Computed values

## CoAl in Pm-3m, cubic, sheared along [001] on (110), cell otherwise free to relax
PBEsol results
true shear stress at a shear strain of 1.4%: 2.13 GPa
true shear stress at a shear strain of 3.5%: 5.26 GPa
true shear stress at a shear strain of 7%: 10.2 GPa
true shear stress at a shear strain of 10.5%: 14.4 GPa
true shear stress at a shear strain of 14%: 17.9 GPa
true shear stress at a shear strain of 17.5%: 20.3 GPa

## Ni3Sn4 in C2/m, monoclinic, Ni3Sn4-type structure, axes b < c < a, β = 105°, in shear on (001) along [010], other stresses relaxed
PBEsol results
true shear stress at a shear strain of 18.4%: 9.32 GPa
true shear stress at a shear strain of 18.8%: 4.85 GPa
true shear stress at a shear strain of 19.2%: 3.86 GPa
true shear stress at a shear strain of 21%: 2.42 GPa

## NbN in Fm-3m, cubic, sheared along [001] on (110), cell otherwise free to relax
r2SCAN results
remark: in r2SCAN the structure is unstable, or nearly so, even before it's strained
true shear stress at a shear strain of 15.8%: 10.1 GPa
true shear stress at a shear strain of 17.5%: 10.5 GPa
true shear stress at a shear strain of 21%: 12.6 GPa
true shear stress at a shear strain of 24.5%: 16.0 GPa
true shear stress at a shear strain of 28%: 20.4 GPa
true shear stress at a shear strain of 31.5%: 26.1 GPa

## BAs in F-43m, in shear on (110) along [1-10], other stresses relaxed
r2SCAN results
true shear stress at a shear strain of 1.4%: 1.55 GPa
true shear stress at a shear strain of 3.5%: 3.87 GPa
true shear stress at a shear strain of 7%: 7.66 GPa
true shear stress at a shear strain of 10.5%: 11.3 GPa
true shear stress at a shear strain of 14%: 14.6 GPa
true shear stress at a shear strain of 17.5%: 17.3 GPa

## Mo5Si3 in I4/mcm, tetragonal, W5Si3 prototype, fully relaxed shear in the (110)[001] slip system
PBEsol results
true shear stress at a shear strain of 1.4%: 1.59 GPa
true shear stress at a shear strain of 3.5%: 3.93 GPa
true shear stress at a shear strain of 7%: 7.65 GPa
true shear stress at a shear strain of 10.5%: 11.0 GPa
true shear stress at a shear strain of 14%: 13.8 GPa
true shear stress at a shear strain of 17.5%: 15.9 GPa

## InP in F-43m, cubic, ordered alloy formed by replacing 1 out of every 8 In atoms with Sn, neutral In7SnP8 supercell, space group F-43m, (111)[11-2] shear, all other stress components relaxed
PBEsol results
true shear stress at a shear strain of 1.4%: 0.24 GPa
true shear stress at a shear strain of 3.5%: 0.55 GPa
true shear stress at a shear strain of 7%: 0.97 GPa
true shear stress at a shear strain of 10.5%: 1.33 GPa
true shear stress at a shear strain of 14%: 1.63 GPa
true shear stress at a shear strain of 17.5%: 1.94 GPa

## Os in P63/mmc, in shear on (0001) along [2-1-10], other stresses relaxed
RPBE results
true shear stress at a shear strain of 1.4%: 3.49 GPa
true shear stress at a shear strain of 3.5%: 8.60 GPa
true shear stress at a shear strain of 7%: 16.2 GPa

## Ni3Al in Pm-3m, L12 structure, in shear on (111) along [11-2], other stresses relaxed
r2SCAN results
true shear stress at a shear strain of 1.4%: 0.89 GPa
true shear stress at a shear strain of 3.5%: 2.11 GPa
true shear stress at a shear strain of 7%: 3.99 GPa
true shear stress at a shear strain of 10.5%: 5.12 GPa
true shear stress at a shear strain of 12.2%: 5.42 GPa

## CdTe in F-43m, cubic, sheared along [001] on (110), cell otherwise free to relax
r2SCAN results
remark: past the peak, where the crystal may have given way
true shear stress at a shear strain of 25.8%: 1.20 GPa

## NiAl in Pm-3m, cubic, sheared along [1-10] on (110), cell otherwise free to relax
r2SCAN results
true shear stress at a shear strain of 21%: 6.57 GPa
true shear stress at a shear strain of 24.5%: 7.55 GPa
true shear stress at a shear strain of 28%: 8.49 GPa
true shear stress at a shear strain of 31.5%: 9.70 GPa
true shear stress at a shear strain of 35%: 11.3 GPa
true shear stress at a shear strain of 38.5%: 13.5 GPa

## WS2 in P63/mmc, 2H polytype, in shear on (0001) along [2-1-10], other stresses relaxed
r2SCAN+rVV10 results
true shear stress at a shear strain of 1.4%: 0.24 GPa
true shear stress at a shear strain of 3.5%: 0.50 GPa
true shear stress at a shear strain of 5.2%: 0.64 GPa
true shear stress at a shear strain of 6.1%: 0.67 GPa
true shear stress at a shear strain of 7%: 0.68 GPa
true shear stress at a shear strain of 7.9%: 0.67 GPa

## Ru in Fm-3m, cubic, sheared along [100] on (001), cell otherwise free to relax
RPBE results
remark: past the first instability in r2SCAN
true shear stress at a shear strain of 7%: 15.8 GPa
true shear stress at a shear strain of 10.5%: 22.6 GPa
true shear stress at a shear strain of 14%: 27.9 GPa
true shear stress at a shear strain of 17.5%: 31.9 GPa
true shear stress at a shear strain of 21%: 33.8 GPa
true shear stress at a shear strain of 22.8%: 33.6 GPa

## SnO2 in P4_2/mnm, tetragonal, rutile-type, (010)[001] shear, all other stress components relaxed
PBEsol results
true shear stress at a shear strain of 42%: 20.9 GPa
true shear stress at a shear strain of 45.5%: 20.9 GPa
true shear stress at a shear strain of 49%: 20.2 GPa

## FeAl in Pm-3m, cubic, sheared along [001] on (110), cell otherwise free to relax
RPBE results
remark: past the first instability in r2SCAN
true shear stress at a shear strain of 17.5%: 18.7 GPa
true shear stress at a shear strain of 21%: 19.8 GPa
true shear stress at a shear strain of 24.5%: 20.1 GPa
true shear stress at a shear strain of 28%: 20.0 GPa
true shear stress at a shear strain of 31.5%: 19.5 GPa

## Ga2O3 in R-3c, corundum-type structure, in shear on (0001) along [-1100], other stresses relaxed
RPBE results
true shear stress at a shear strain of 1.4%: 0.86 GPa
true shear stress at a shear strain of 3.5%: 2.14 GPa
true shear stress at a shear strain of 7%: 4.21 GPa
true shear stress at a shear strain of 10.5%: 6.04 GPa
true shear stress at a shear strain of 14%: 7.50 GPa

## BaF2 in Fm-3m, cubic, fluorite, sheared on the (001) plane in the [100] direction, all other stresses relaxed to zero
PBEsol results
true shear stress at a shear strain of 21%: 5.33 GPa
true shear stress at a shear strain of 24.5%: 6.12 GPa
true shear stress at a shear strain of 28%: 6.76 GPa

## HfN in Fm-3m, cubic, sheared along [11-2] on (111), cell otherwise free to relax
RPBE results
remark: past the first instability in r2SCAN
true shear stress at a shear strain of 28%: 34.0 GPa
true shear stress at a shear strain of 31.5%: 35.0 GPa
true shear stress at a shear strain of 35%: 36.0 GPa
true shear stress at a shear strain of 38.5%: 36.3 GPa
true shear stress at a shear strain of 42%: 36.3 GPa
true shear stress at a shear strain of 45.5%: 35.6 GPa

## Pt in Fm-3m, cubic, sheared along [1-10] on (110), cell otherwise free to relax
RPBE results
remark: sensitive to the electronic smearing; past the first instability in r2SCAN
true shear stress at a shear strain of 7%: 2.36 GPa
true shear stress at a shear strain of 10.5%: 2.86 GPa
true shear stress at a shear strain of 14%: 3.17 GPa
true shear stress at a shear strain of 17.5%: 3.48 GPa
true shear stress at a shear strain of 19.2%: 3.63 GPa
true shear stress at a shear strain of 20.1%: 3.68 GPa

## ZrS2 in P-3m1, trigonal, 1T phase, slip plane (0001), shear direction [2-1-10], remaining stresses relaxed to zero
rev-vdW-DF2 results
remark: the indices depend on the axes' setting, which may be turned 180° about c from the usual one
true shear stress at a shear strain of 1.4%: 0.14 GPa
true shear stress at a shear strain of 3.5%: 0.33 GPa
true shear stress at a shear strain of 7%: 0.54 GPa
true shear stress at a shear strain of 8.8%: 0.56 GPa
true shear stress at a shear strain of 10.5%: 0.55 GPa
true shear stress at a shear strain of 14%: 0.45 GPa

## CoSi2 in Fm-3m, fluorite-type structure, in shear on (111) along [1-10], other stresses relaxed
RPBE results
remark: past the first instability in r2SCAN
true shear stress at a shear strain of 35%: 16.7 GPa
true shear stress at a shear strain of 35.9%: 16.5 GPa
true shear stress at a shear strain of 36.8%: 15.9 GPa
true shear stress at a shear strain of 38.5%: 14.5 GPa

## TaAl3 in I4/mmm, tetragonal, D0₂₂, ideal shear in the (001)[110] system, relaxed (other stresses zero)
PBEsol results
true shear stress at a shear strain of 1.4%: 1.54 GPa
true shear stress at a shear strain of 3.5%: 3.82 GPa
true shear stress at a shear strain of 7%: 7.46 GPa
true shear stress at a shear strain of 10.5%: 10.8 GPa
true shear stress at a shear strain of 14%: 13.6 GPa
true shear stress at a shear strain of 17.5%: 15.4 GPa

## Al3Sc in Pm-3m, cubic, L1₂ structure, superimposed hydrostatic tension of 2 GPa, (111)[11-2] shear, other stresses relaxed, stress and strain relative to the dilated cell
r2SCAN results
true shear stress at a shear strain of 1.4%: 1.10 GPa
true shear stress at a shear strain of 3.5%: 2.64 GPa
true shear stress at a shear strain of 7%: 4.72 GPa
true shear stress at a shear strain of 10.5%: 5.89 GPa
true shear stress at a shear strain of 12.2%: 6.03 GPa
true shear stress at a shear strain of 14%: 6.11 GPa

## VN in Fm-3m, cubic, sheared along [11-2] on (111), cell otherwise free to relax
RPBE results
remark: in r2SCAN the structure is unstable, or nearly so, even before it's strained
true shear stress at a shear strain of 42%: 41.0 GPa
true shear stress at a shear strain of 45.5%: 41.9 GPa
true shear stress at a shear strain of 49%: 42.4 GPa
true shear stress at a shear strain of 52.5%: 42.1 GPa
true shear stress at a shear strain of 56%: 41.5 GPa

## Ge in Fd-3m, cubic, ordered alloy formed by replacing 1 out of every 16 Ge atoms with Zn, neutral Ge15Zn supercell, space group F-43m, (111)[11-2] shear, all other stress components relaxed
PBEsol results
true shear stress at a shear strain of 21%: 4.18 GPa
true shear stress at a shear strain of 24.5%: 4.32 GPa
true shear stress at a shear strain of 28%: 4.26 GPa
true shear stress at a shear strain of 31.5%: 4.22 GPa
true shear stress at a shear strain of 35%: 4.04 GPa

## GaP in F-43m, cubic, sheared along [11-2] on (111), cell otherwise free to relax
RPBE results
true shear stress at a shear strain of 1.4%: 0.57 GPa
true shear stress at a shear strain of 3.5%: 1.39 GPa
true shear stress at a shear strain of 7%: 2.63 GPa
true shear stress at a shear strain of 10.5%: 3.71 GPa
true shear stress at a shear strain of 14%: 4.65 GPa
true shear stress at a shear strain of 17.5%: 5.42 GPa

## Pd2Al3 in P-3m1, trigonal, D5₁₃ structure, (0001)[-12-10] shear, all other stress components relaxed
RPBE results
remark: the indices depend on the axes' setting, which may be turned 180° about c from the usual one
true shear stress at a shear strain of 1.4%: 0.83 GPa
true shear stress at a shear strain of 3.5%: 2.08 GPa
true shear stress at a shear strain of 7%: 4.07 GPa
true shear stress at a shear strain of 10.5%: 5.93 GPa
true shear stress at a shear strain of 14%: 7.34 GPa
true shear stress at a shear strain of 15.8%: 7.86 GPa